## Sc2Fe17 (R-3m, rhombohedral), on the lattice of Y2Fe17
DFT (PBEsol) results
density of states within about 0.4 eV of the Fermi level: 1.182 states/eV per atom
spin polarisation near the Fermi level: 1.17 %
largest spin moment on one atom: 2.543 μB